Computed values

Y2AuPd3 (P4mm) was studied in HSE12 (remark: without LO-TO splitting), where its top zone-centre optical mode equals 168 cm⁻¹.
PbCd2SeTe2 (I4/mmm) was studied in MACE-MPA-0 (machine-learned potential) (remark: without LO-TO splitting), where its top zone-centre optical mode equals 103 cm⁻¹.
Ag2Pd5Se (#107) was studied in hybrid DFT (HSE06) (remark: without LO-TO splitting), where its top zone-centre optical mode equals 241 cm⁻¹.
LiMgPdPb (F-43m) was studied in DFT-PBEsol (remark: without LO-TO splitting), where its top zone-centre optical mode equals 316 cm⁻¹.